Calculated properties

1. In<sub>2</sub>AlGaO<sub>6</sub> [Cm], (001) plane strained biaxially by -0.75%: MACE-MPA-0 (machine-learned potential) E(ε) − E(0) 1.164 meV per atom, half-trace of the in-plane stress tensor (compression negative) -2.006 GPa
2. PbSnSSe [Pmm2], -3% uniaxial strain along [001]: GGA-PBEsol E(ε) − E(0) 3.495 meV per atom, uniaxial tensile stress (negative in compression) -1.343 GPa
3. galena (PbS) [Fm-3m], uniaxial [111] strain of +3.6%, laterally clamped: GGA-PBE E(ε) − E(0) 8.311 meV per atom, uniaxial tensile stress (negative in compression) 2.761 GPa
4. cubic diamond (C), +3% axial strain in the [001] direction: non-SCC DFTB (tight binding) E(ε) − E(0) 16.64 meV per atom, uniaxial tensile stress (negative in compression) 31.08 GPa
5. ZnCdSSe [Pm], uniaxial [010] strain of +2%, laterally clamped: Stillinger-Weber (force field) E(ε) − E(0) 3.521 meV per atom, uniaxial tensile stress (negative in compression) 2.369 GPa
6. rutile-type ZnF<sub>2</sub>, +1.5% axial strain in the [001] direction: PET-OMat-S (machine-learned potential) E(ε) − E(0) 1.008 meV per atom, uniaxial tensile stress (negative in compression) 1.713 GPa
7. β-Ga2O3 [C2/m], +1.5% uniaxial strain along [100]: PET-OMat-S (machine-learned potential) E(ε) − E(0) 1.086 meV per atom, uniaxial tensile stress (negative in compression) 2.098 GPa
8. RuFe<sub>3</sub>Si<sub>4</sub> [R3], (0001) plane strained biaxially by -1%: GGA-PBE E(ε) − E(0) 3.347 meV per atom, half-trace of the in-plane stress tensor (compression negative) -4.545 GPa
9. K<sub>2</sub>ClBr [R-3m], +1% biaxial strain parallel to (0001), zero out-of-plane strain: MACE-MPA-0 (machine-learned potential) E(ε) − E(0) 0.845 meV per atom, half-trace of the in-plane stress tensor (compression negative) 0.378 GPa
10. Na4H3F [Pm-3m], -0.5% uniaxial strain along [110]: PET-OMat-S (machine-learned potential) E(ε) − E(0) 0.055 meV per atom, uniaxial tensile stress (negative in compression) -0.264 GPa
11. SiSn [Imm2], (001) plane strained biaxially by +1.2%: LDA E(ε) − E(0) 2.605 meV per atom, half-trace of the in-plane stress tensor (compression negative) 1.327 GPa
12. SiO<sub>2</sub> [P6<sub>2</sub>22], uniaxial [1-100] strain of +1.5%, laterally clamped: non-SCC DFTB (tight binding) E(ε) − E(0) 1.895 meV per atom, uniaxial tensile stress (negative in compression) 3.119 GPa
13. Sn2GeSiO8 [P2/m], +1.5% biaxial strain in the (001) plane: rigid-ion Morse (force field) E(ε) − E(0) 5.677 meV per atom, half-trace of the in-plane stress tensor (compression negative) 5.756 GPa
14. Ga<sub>6</sub>N<sub>3</sub>P<sub>2</sub>As [P3m1], +2.4% biaxial strain parallel to (0001), zero out-of-plane strain: PET-OMat-S (machine-learned potential) E(ε) − E(0) 11.85 meV per atom, half-trace of the in-plane stress tensor (compression negative) 4.521 GPa
15. Cd<sub>2</sub>SeTe [R3m], (0001) plane strained biaxially by +2.4%: bond-order (force field) E(ε) − E(0) 9.091 meV per atom, half-trace of the in-plane stress tensor (compression negative) 1.904 GPa
16. Fe<sub>4</sub>Co<sub>3</sub>Ni [Cmmm], +1.5% axial strain in the [010] direction: MEAM (force field) E(ε) − E(0) 0.428 meV per atom, uniaxial tensile stress (negative in compression) 0.767 GPa
17. SnSi<sub>3</sub> [R3m], +3% axial strain in the [0001] direction: PBEsol0 (remark: doubtful: it includes the strain energy of another functional's geometry) E(ε) − E(0) 10.90 meV per atom
18. InGa3SeS3 [P3m1], -2% uniaxial strain along [0001]: PET-OMAD-S+D3(BJ) (machine-learned potential) E(ε) − E(0) 1.586 meV per atom, uniaxial tensile stress (negative in compression) -1.217 GPa
19. MgCdSSe [P3m1], +2.4% biaxial strain parallel to (10-10), zero out-of-plane strain: PET-OMAD-S (machine-learned potential) E(ε) − E(0) 10.06 meV per atom, half-trace of the in-plane stress tensor (compression negative) 2.533 GPa
20. RbCd<sub>4</sub>As<sub>3</sub> [R-3m], (0001) plane strained biaxially by +1%: GGA-PBE E(ε) − E(0) 1.180 meV per atom, half-trace of the in-plane stress tensor (compression negative) 0.813 GPa
21. AgLiCl<sub>2</sub> [R-3m], -1% axial strain in the [0001] direction: PBE+D3 E(ε) − E(0) 0.217 meV per atom, uniaxial tensile stress (negative in compression) -0.376 GPa
22. Co<sub>2</sub>Pd<sub>3</sub>Si<sub>10</sub> [I4/mmm], (001) plane strained biaxially by +0.8%: MACE-MPA-0 (machine-learned potential) E(ε) − E(0) 0.573 meV per atom, half-trace of the in-plane stress tensor (compression negative) 0.777 GPa
23. HgZnSe2 [R3m], +1.6% biaxial strain in the (11-20) plane: GGA-PBE E(ε) − E(0) 3.182 meV per atom, half-trace of the in-plane stress tensor (compression negative) 1.329 GPa
24. TiV<sub>2</sub> [Fd-3m], +1.5% axial strain in the [111] direction: MEAM (force field) E(ε) − E(0) 1.801 meV per atom, uniaxial tensile stress (negative in compression) 2.573 GPa